r2SCAN+D3(BJ) predicts that ZrHf<sub>3</sub>S<sub>8</sub> (R-3m) has a volume of 22.8 Å³ per atom. vdW-DF-cx gives an IrLa(10-10) slab (P6<sub>3</sub>/mmc) (7.7 Å thick) a theoretical band gap of 0.00 eV. PET-MAD-S 1.6 (machine-learned potential) predicts that Zn<sub>4</sub>Cd<sub>2</sub>S<sub>2</sub>Te<sub>3</sub>Se (Cm) has a transverse speed of sound in a polycrystal of 2.071 km/s and an elastic Debye temperature of 231.5 K. optB88-vdW predicts that a neutral Bi-on-Te antisite defect (BiTe) (site 5 of 10) in Ge<sub>2</sub>Bi<sub>2</sub>Te<sub>5</sub> (P1) (simulation box of 36 atoms) has a theoretical widest gap near the Fermi level of 0.206 eV and a theoretical gap between filled and empty levels of 0.000 eV. DFT (PBEsol) gives Ni<sub>5</sub>Rh<sub>4</sub> (I4/mmm) a volume of 11.9 Å³ per atom. DFT (PBEsol) predicts that Au substituting for Ti in Ti2ZnN (P63/mmc) (6.25% Au) has a density of states within about 0.4 eV of the Fermi level of 0.540 states/eV per atom. HLE17 predicts that a neutral Ga vacancy (VGa) (site 3 of 3) in Ga<sub>3</sub>BN<sub>3</sub>P (P3m1) (simulation box of 32 atoms) (remark: doubtful: the moment doesn't fit the electron count, so bands are partly filled on this k-mesh) has a net spin moment of the cell of 1.955 μB and a largest spin moment on one atom of 0.513 μB. r2SCAN meta-GGA gives a neutral Ru vacancy (VRu) (14-fold site) in Ga<sub>4</sub>PtRu<sub>3</sub> (R-3m) (simulation box of 32 atoms) a mean outward shift of the defect site's first shell of neighbours of -0.022 Å and a largest shift of a host atom of 0.055 Å. DFT (PBEsol) gives a neutral Cl vacancy (VCl) (site 2 of 3) in InLa<sub>4</sub>Cl<sub>5</sub> (C2/m) (simulation box of 30 atoms) a density of states within about 0.4 eV of the Fermi level of 0.637 states/eV per atom. DFT-LDA gives an Al<sub>2</sub>GeSe(110) slab (I-42d) (8.1 Å thick) an electron affinity of 4.37 eV. BEEF-vdW gives a neutral Cu vacancy (VCu) in Cu<sub>2</sub>Ag (Fd-3m) (silver-rich, 24 atoms/cell) a formation energy of 0.83 eV. r2SCAN meta-GGA predicts that Sn<sub>5</sub>BaTe<sub>6</sub> (C2/m) has a theoretical smallest direct gap of 0.658 eV.